Simulation summary

scalar-relativistic PBE0 run on Y + La system (two neutral atoms in free space), lowest electronic state found, relative to the separate atoms (remark: not checked against measurements) finished: potential energy of interaction with the atoms 0.35 Å apart = 8407.6 eV, potential energy of interaction with the atoms 0.4 Å apart = 5763.2 eV, potential energy of interaction with the atoms 0.45 Å apart = 4132.2 eV, potential energy of interaction with the atoms 0.5 Å apart = 3062.2 eV, potential energy of interaction with the atoms 0.6 Å apart = 1756.8 eV, potential energy of interaction with the atoms 0.7 Å apart = 1023.2 eV
scalar-relativistic PBE0 run on S + Ba system (two neutral atoms in free space), lowest electronic state found, relative to the separate atoms (remark: not checked against measurements) finished: potential energy of interaction with the atoms 2 Å apart = -1.444 eV, potential energy of interaction with the atoms 2.2 Å apart = -3.731 eV
scalar-relativistic PBE0 run on Zr + Pd system (two neutral atoms in free space), lowest electronic state found, relative to the separate atoms (remark: not checked against measurements) finished: potential energy of interaction with the atoms 1.3 Å apart = 43.29 eV, potential energy of interaction with the atoms 1.4 Å apart = 25.65 eV, potential energy of interaction with the atoms 1.5 Å apart = 14.53 eV, potential energy of interaction with the atoms 1.6 Å apart = 7.559 eV, potential energy of interaction with the atoms 1.8 Å apart = 0.568 eV, potential energy of interaction with the atoms 2 Å apart = -1.964 eV
scalar-relativistic PBE0 run on an isolated pair of neutral Si and Ar atoms, lowest electronic state found, relative to the separate atoms (remark: not checked against measurements) finished: potential energy of interaction with the atoms 0.15 Å apart = 9121.9 eV, potential energy of interaction with the atoms 0.2 Å apart = 5264.2 eV, potential energy of interaction with the atoms 0.25 Å apart = 3310.2 eV, potential energy of interaction with the atoms 0.3 Å apart = 2246.8 eV, potential energy of interaction with the atoms 0.35 Å apart = 1630.2 eV, potential energy of interaction with the atoms 0.4 Å apart = 1191.7 eV
scalar-relativistic PBE0 run on Al + Bi system (two neutral atoms in free space), lowest electronic state found, relative to the separate atoms (remark: not checked against measurements; lacks spin-orbit coupling, which matters here) finished: potential energy of interaction with the atoms 1.6 Å apart = 11.40 eV, potential energy of interaction with the atoms 1.8 Å apart = 4.220 eV, potential energy of interaction with the atoms 2 Å apart = 0.866 eV, potential energy of interaction with the atoms 2.2 Å apart = -0.771 eV, potential energy of interaction with the atoms 2.4 Å apart = -1.520 eV
scalar-relativistic MP2 run on an isolated pair of neutral Mn and Lu atoms, lowest electronic state found, relative to the separate atoms (remark: not checked against measurements) finished: potential energy of interaction with the atoms 0.3 Å apart = 9795.9 eV, potential energy of interaction with the atoms 0.35 Å apart = 6506.5 eV, potential energy of interaction with the atoms 0.4 Å apart = 4401.1 eV, potential energy of interaction with the atoms 0.8 Å apart = 353.1 eV, potential energy of interaction with the atoms 0.9 Å apart = 198.9 eV, potential energy of interaction with the atoms 1 Å apart = 114.3 eV
scalar-relativistic r2SCAN run on an isolated pair of neutral Nb and Mo atoms, lowest electronic state found, relative to the separate atoms (remark: not checked against measurements) finished: potential energy of interaction with the atoms 0.3 Å apart = 10344.3 eV, potential energy of interaction with the atoms 0.35 Å apart = 7010.9 eV, potential energy of interaction with the atoms 0.4 Å apart = 4992.1 eV, potential energy of interaction with the atoms 0.45 Å apart = 3504.6 eV, potential energy of interaction with the atoms 0.5 Å apart = 2514.7 eV, potential energy of interaction with the atoms 0.6 Å apart = 1406.8 eV
scalar-relativistic LDA run on Li + Si system (two neutral atoms in free space), lowest electronic state found, relative to the separate atoms (remark: not checked against measurements) finished: potential energy of interaction with the atoms 1.2 Å apart = 7.569 eV, potential energy of interaction with the atoms 1.3 Å apart = 5.305 eV, potential energy of interaction with the atoms 1.4 Å apart = 3.618 eV, potential energy of interaction with the atoms 1.5 Å apart = 2.148 eV, potential energy of interaction with the atoms 1.6 Å apart = 0.825 eV, potential energy of interaction with the atoms 1.8 Å apart = -0.867 eV
scalar-relativistic ωB97M-V run on Ga + Pb system (two neutral atoms in free space), lowest electronic state found, relative to the separate atoms (remark: not checked against measurements; lacks spin-orbit coupling, which matters here) finished: potential energy of interaction with the atoms 1.8 Å apart = 5.401 eV, potential energy of interaction with the atoms 2 Å apart = 1.482 eV, potential energy of interaction with the atoms 2.2 Å apart = -0.508 eV, potential energy of interaction with the atoms 2.4 Å apart = -1.425 eV
scalar-relativistic LDA run on an isolated pair of neutral Y and Te atoms, lowest electronic state found, relative to the separate atoms (remark: not checked against measurements) finished: potential energy of interaction with the atoms 2.4 Å apart = -4.719 eV
scalar-relativistic r2SCAN run on Cu + Cs system (two neutral atoms in free space), lowest electronic state found, relative to the separate atoms (remark: not checked against measurements) finished: potential energy of interaction with the atoms 2.4 Å apart = -1.213 eV
scalar-relativistic ωB97M-V run on V + Ir system (two neutral atoms in free space), lowest electronic state found, relative to the separate atoms (remark: not checked against measurements) finished: potential energy of interaction with the atoms 0.7 Å apart = 690.2 eV, potential energy of interaction with the atoms 0.8 Å apart = 390.0 eV, potential energy of interaction with the atoms 0.9 Å apart = 226.0 eV
scalar-relativistic PBE0 run on Ca + Zn system (two neutral atoms in free space), lowest electronic state found, relative to the separate atoms (remark: not checked against measurements) finished: potential energy of interaction with the atoms 1.8 Å apart = 6.029 eV, potential energy of interaction with the atoms 2 Å apart = 3.550 eV, potential energy of interaction with the atoms 2.2 Å apart = 2.144 eV, potential energy of interaction with the atoms 2.4 Å apart = 1.356 eV, potential energy of interaction with the atoms 2.6 Å apart = 0.691 eV, potential energy of interaction with the atoms 2.8 Å apart = 0.303 eV
scalar-relativistic PBE0 run on O + Ga system (two neutral atoms in free space), lowest electronic state found, relative to the separate atoms (remark: not checked against measurements) finished: potential energy of interaction with the atoms 0.4 Å apart = 954.7 eV, potential energy of interaction with the atoms 0.45 Å apart = 670.8 eV, potential energy of interaction with the atoms 0.5 Å apart = 482.6 eV, potential energy of interaction with the atoms 0.6 Å apart = 266.2 eV, potential energy of interaction with the atoms 0.7 Å apart = 156.3 eV, potential energy of interaction with the atoms 0.8 Å apart = 94.39 eV
scalar-relativistic Hartree-Fock run on an isolated pair of neutral Sc and Tc atoms, lowest electronic state found, relative to the separate atoms (remark: not checked against measurements) finished: potential energy of interaction with the atoms 1.2 Å apart = 44.56 eV, potential energy of interaction with the atoms 1.3 Å apart = 28.45 eV, potential energy of interaction with the atoms 1.4 Å apart = 18.35 eV, potential energy of interaction with the atoms 1.5 Å apart = 11.92 eV, potential energy of interaction with the atoms 1.6 Å apart = 8.102 eV, potential energy of interaction with the atoms 1.8 Å apart = 4.206 eV
scalar-relativistic CCSD(T) run on Na + Rb system (two neutral atoms in free space), lowest electronic state found, relative to the separate atoms (remark: not checked against measurements) finished: potential energy of interaction with the atoms 1.8 Å apart = 4.989 eV, potential energy of interaction with the atoms 2 Å apart = 2.540 eV, potential energy of interaction with the atoms 2.2 Å apart = 1.283 eV, potential energy of interaction with the atoms 2.4 Å apart = 0.573 eV, potential energy of interaction with the atoms 2.6 Å apart = 0.125 eV, potential energy of interaction with the atoms 2.8 Å apart = -0.175 eV